DFT results

ZnTeO<sub>3</sub> (zinc tellurite) (Pbca) by HSE06 hybrid DFT => high-frequency relative permittivity 3.76, refractive index 1.94, birefringence 0.180, optical reflectivity at photon energies below E<sub>g</sub> 0.102, electronic polarizability volume 8.24 Å³ per formula unit
VSiAs (P4/nmm) by r2SCAN meta-GGA => a-axis resistivity at 300 K 25 μΩ cm, resistivity parallel to c at 300 K 38 μΩ cm
D024 Pt<sub>3</sub>Hf (P6<sub>3</sub>/mmc), electrons as charge carriers by r2SCAN + spin-orbit coupling (remark: The undoped crystal's own electrons and holes change the coefficient by 10 μV/K or more up to 10²¹ per cm³ at 300 K, up to 10²¹ at 600 K and up to 10²¹ at 900 K, and the second set's often at heavier doping and lower temperature too. Those values hang on the overlap, and on giving electrons and holes the same relaxation time. HSE06 gives these bands no gap) => thermopower at 300 K for a doping level of 1e+18 cm⁻³ -7 μV K⁻¹, thermopower at 300 K for a doping level of 1e+19 cm⁻³ -7 μV K⁻¹, thermopower at 300 K for a doping level of 1e+20 cm⁻³ -7 μV K⁻¹, thermopower at 300 K for a doping level of 1e+21 cm⁻³ -8 μV K⁻¹
monoclinic Cu2SiS3 (Cc) by r2SCAN meta-GGA => powder d<sub>eff</sub> 22.5 pm/V, max. d<sub>SHG</sub> (all polarizations parallel) 35.4 pm/V, Miller coefficient 0.069 pm/V